Computed values

formula, system, method, remark, result
unsupported 2-cation-layer ZrO2 (-111) slab cleaved from the monoclinic P21/c phase, with 4 × (O replaced by 2 F) on each face per 44 Å² cell, r²SCAN+rVV10, not checked against measurements; it may have no barrier to the lower form; only metastable; the k-mesh can miss a band edge, surface ionization potential on the side where the vacuum level lies higher 9.73 eV; IP (surface with the lower vacuum level) 9.66 eV; electron affinity (EA) at the higher-vacuum-level face 4.72 eV; electron affinity χ at the face with the lower vacuum level 4.66 eV; calculated VBM–CBM gap (counting any surface states) 5.01 eV
free-standing (0001) film of 4 cation layers cut from layered hexagonal (P63/mmc) ZnO, "indexed on a 3.4 × 3.4 × 4.4 Å cell, bare", one-shot HSE06 on r²SCAN+rVV10 orbitals and geometries, this method missed its lab check; the k-mesh can miss a band edge, "IP (bulk VBM, average of both sides) 6.70 eV"
vacuum-separated HfO2 (011) slab containing 8 cation planes and constructed from the non-centrosymmetric orthorhombic structure (space group Pca2_1), "polar axis c, with 1 × (O replaced by N on the positive face and H⁺ added on the negative face) per 37 Å² cell", r²SCAN+rVV10, the same calculation in HSE06 missed its lab check; sensitive to the arrangement of H; the k-mesh can miss a band edge, ionization energy (IE) from the bulk VBM at the face with positive polarization charge 6.46 eV; ionisation energy from the bulk band edge (polarisation's negative face) 6.17 eV
vacuum-separated Hf0.5Zr0.5O2 (011) slab containing 8 cation planes and constructed from the non-centrosymmetric orthorhombic structure (space group Pca2_1), "polar axis c, Hf and Zr in alternate planes, with 3 H2O taken up on each face per 37 Å² cell", one-shot HSE06 on r²SCAN+rVV10 orbitals and geometries, not checked against measurements; sensitive to the arrangement of H; the k-mesh can miss a band edge, ionization energy at the positive polar face 5.46 eV; E_vac − E_VBM at the negative polar surface 7.75 eV; electron affinity E_vac − E_C on the side with positive bound polarization charge 1.17 eV; EA of the negatively polarized surface 3.47 eV; calculated VBM–CBM gap (counting any surface states) 4.28 eV
a free-standing (001) film of 6 cation layers cut from α-PbO2-type (Pbcn) TiO2, "indexed on a 4.5 × 5.5 × 4.9 Å cell, bare", HSE06 on r²SCAN+rVV10 geometries, this method missed its lab check; the k-mesh can miss a band edge, "IP (bulk VBM, average of both sides) 8.14 eV"
a free-standing (001) film of 6 cation layers cut from polar orthorhombic (Pca21) ZrO2, "polar axis c, 1×2 cell, with 2 × (OH⁻ added on the positive face and H⁺ added on the negative face), doped with 1 Al for Zr and 1 interstitial H per 53 Å² cell, dopants in the outermost cation layer at the polarization's positive face", one-shot HSE06 on r²SCAN+rVV10 orbitals and geometries, not checked against measurements; sensitive to the arrangement of H; the k-mesh can miss a band edge, ionization energy at the positive polar face 7.32 eV; E_vac − E_VBM at the negative polar surface 6.68 eV; electron affinity E_vac − E_C on the side with positive bound polarization charge 1.94 eV; EA of the negatively polarized surface 1.29 eV; calculated VBM–CBM gap (counting any surface states) 5.38 eV
vacuum-separated HfO2 (001) slab containing 6 cation planes and constructed from the non-centrosymmetric orthorhombic structure (space group Pca2_1), "polar axis c, 1×2 cell, with 2 × (OH⁻ added on the positive face and H⁺ added on the negative face), doped with 1 Ca for Hf and 1 O vacancy per 52 Å² cell, dopants in the outermost cation layer at the polarization's positive face", one-shot HSE06 on r²SCAN+rVV10 orbitals and geometries, not checked against measurements; sensitive to the arrangement of H; the k-mesh can miss a band edge, ionization energy at the positive polar face 7.94 eV; E_vac − E_VBM at the negative polar surface 6.04 eV; electron affinity E_vac − E_C on the side with positive bound polarization charge 3.22 eV; EA of the negatively polarized surface 1.32 eV; calculated VBM–CBM gap (counting any surface states) 4.72 eV